Compound  Space group  Theory  Harmonic mean of the directional hole effective masses [m_0]
BeZn5O6  #157  TASK  0.961